Simulation summary

Compound; Space group; System; Method; Remark; Result
PbLi2O3; -; (010) film, around 14 angstroms thick, outermost lead swapped out for tin; HISS+SOC; -; VBM depth below vacuum 7.50 eV
Pd6Ag2Ge; P-62m; -; r2SCAN+D3(BJ)-ATM; -; density of states within about 0.4 eV of the Fermi energy 0.461 states/eV per atom
Sc5Co2As; Fmmm; Ge substituting for As, 1 in 4; DFT-r2SCAN; -; density of states within about 0.4 eV of the Fermi energy 0.944 states/eV per atom
SnSc6MgN8; P-42m; silicon substitutional on nitrogen (SiN) (next to 1 Mg and 3 Sc), substitution level 1/16; DFT-r2SCAN; -; "cell length a 4.968 Å; unit cell dimension c 9.699 Å; mean distance between the dopant and its 4 nearest neighbours 2.505 Å; atomic volume change ΔΩ/Ω_0 3.870 %"
CdAuCs2O; P2_1/m; -; DFT-PBEsol; without LO-TO splitting; top zone-centre optical mode 452 1/cm
Ag2PdMg4; R-3m; mercury substitutional on silver (HgAg), substitution level 1/8; rev-vdW-DF2; -; density of states within about 0.4 eV of the Fermi energy 0.305 states/eV per atom
ZnRhRuV; F-43m; molybdenum substitutional on vanadium (Mo_V), substitution level 1/8; DFT-HSE06; -; density of states within about 0.4 eV of the Fermi energy 0.617 states/eV per atom
MoW4O12; I4/mmm; vanadium substitutional on tungsten, substitution level 1/8; HISS; doubtful: the cells may differ in a second way, such as a distortion that only some of them made, so their differences needn't come from the stated change; "density of states within about 0.4 eV of the Fermi energy 0.079 states/eV per atom; spin polarization near the Fermi level -0.92 %; net spin magnetic moment per cell 6.704 μB; largest on-site spin moment 1.613 μB"
(101) Zn2Ni3Ti surface; P4/mmm; 10.5 Å thick; DFT-PBEsol; -; density of states within about 0.2 eV of the Fermi energy 0.767 states/eV per atom
CuNa4KO2Se; P4/mmm; antimony substitutional on selenium (SbSe), substitution level 1/4; DFT (LDA); doubtful; "net spin magnetic moment per cell 0.321 μB; largest on-site spin moment 0.086 μB"
(100) InTa2Se2S2 surface; Imm2; 5.1 Å thick; DFT-r2SCAN; -; "mean nearest-neighbour distance 2.503 Å; extent of the slab's atomic coordinates along the surface normal 4.144 Å; shortest interatomic distance 2.330 Å"
(001) HgCs2F4 surface; I4/mmm; 7.1 Å thick; N12-SX; -; VBM depth below vacuum 5.67 eV
CdHgC4N4Se4; P1; I substituting for Se, 1 in 8; DFT-PBEsol; doubtful: it relaxed to a cell whose proportions differ from the given one's by over 8%; "net spin magnetic moment per cell 0.988 μB; largest on-site spin moment 0.242 μB"
Ga7CuBa2; C222; zinc substitutional on gallium (ZnGa) (site 1 of 5), substitution level 1/21; DFT-PBEsol; -; ΔE_sub 0.31 eV
(100) BiPt2Y2 surface; P4/mbm; 11.8 Å thick; BEEF-vdW; doubtful: it includes the strain energy of another functional's geometry; surface energy per unit area 1.14 J/m2
Zr2Pt3NiSi4; P-4m2; -; DFT-r2SCAN; -; density of states within about 0.4 eV of the Fermi energy 0.349 states/eV per atom
LaPtGa2Al; Imm2; (100) surface, 17.0 Å film; r2SCAN+SOC; -; work function Φ 4.05 eV
TiBr2I; Ama2; -; rVV10; -; "density of states within about 0.4 eV of the Fermi energy 1.064 states/eV per atom; spin polarization near the Fermi level 17.91 %; largest on-site spin moment 0.118 μB"
Ga2In2CdZnSe4Te4; C2; -; DFT-HSE06; -; volume 30.5 Å³/atom
(100) Y2NBi surface; P4/nmm; 11.3 Å thick; r2SCAN+rVV10; -; work function Φ 3.34 eV
(001) AuZr8 surface; I4/mmm; 8.4 Å thick; EV93; -; work function Φ 3.15 eV
NiPbF6; R-3; (10-10) surface, 6.0 Å film; DFT-PBEsol; -; magnetic moment 0.25 μ_B/atom
Zr3Hf3CN3; Cm; vanadium substitutional on hafnium (next to 3 N), substitution level 1/9; MS-B86bl; doubtful: it includes the strain energy of another functional's geometry; ΔE_sub 1.18 eV
ZnCu2SiSe2Te2; Fmm2; -; HSEsol; -; volume 23.3 Å³/atom